C3H5N in Pnma, No. 62 by r²SCAN+rVV10 → me* 0.94 mₑ
CsScUSe5 in Cmcm, No. 63 by r²SCAN+rVV10 → me* 6.00 mₑ
YNbPt2Sn2 in Pmn21, No. 31 by r2SCAN → me* 0.80 mₑ
Ra2LaRuO6 in Fm-3m, No. 225 by r2SCAN → me* 1.00 mₑ
AcSBr in P21/c, No. 14 by r²SCAN+rVV10 → me* 0.96 mₑ
BaSI in C2/m, No. 12 by r²SCAN+rVV10 → me* 0.78 mₑ
YNpGe2O8 in I-4m2, No. 119 by r2SCAN → me* 3.40 mₑ
RbLiZn3O4 in Cm, No. 8 by r2SCAN → me* 0.32 mₑ
C6H4Ag2AsNO6 in P21, No. 4 by r²SCAN+rVV10 → me* 7.50 mₑ
Na3Li2Br3Cl2 in I4/mmm by r²SCAN+rVV10 → me* 0.39 mₑ
CrSeS in P-3m1, No. 164 by r²SCAN+rVV10 → me* 2.00 mₑ
C4H5LiO2 in C2/c by r²SCAN+rVV10 → me* 6.40 mₑ
polonium tetrafluoride (PoF4) in I41/amd, No. 141 by r2SCAN → me* 2.20 mₑ
Li2RaMg(PO4)2 in P-3, No. 147 by r2SCAN → me* 0.47 mₑ
LiLaZn2H8 in P-3, No. 147 by r2SCAN → me* 1.40 mₑ
Sr3In2F12 in P4/mbm, No. 127 by r2SCAN → me* 0.59 mₑ
Ba2PAt in R-3m, No. 166 by r²SCAN+rVV10 → me* 0.47 mₑ
Tl2TcF6 in P-3m1, No. 164 by r2SCAN → me* 36.00 mₑ
SrZnAsH in P3m1, No. 156 by r2SCAN → me* 0.22 mₑ
Li2ZnSnO4 in Pc, No. 7 by r2SCAN → me* 0.40 mₑ
β-RbMnCl3·2H2O by r²SCAN+U → me* 0.46 mₑ
LiAg2PSe4 in I-4, No. 82 by r2SCAN → me* 0.24 mₑ
RbZn2(HPO4)(PO4) in P-1, No. 2 by r2SCAN → me* 0.53 mₑ
BaSrMnO4 in I4mm, No. 107 by r²SCAN+U → me* 0.44 mₑ